Computed values

Formula, Functional, Remark, Result
P4/nmm PbBrF(001)/P6₃/mmc MoTe₂(0001) interface, r2SCAN+rVV10 with HSE06 band edges, -, valence band lineup (PbBrF measured from MoTe₂) -2.49 eV; conduction band lineup (PbBrF measured from MoTe₂) -0.439 eV
"Fm3̄m Pt(111)/P2₁/c NdCuS₂(001) contact, lattice match 2", r2SCAN+rVV10 with HSE06 band edges, this method failed a lab check: a barrier's change between two metals on one substrate; 4f levels left out, E_c − E_F at the interface 1.28 eV; E_F − E_v at the interface 0.789 eV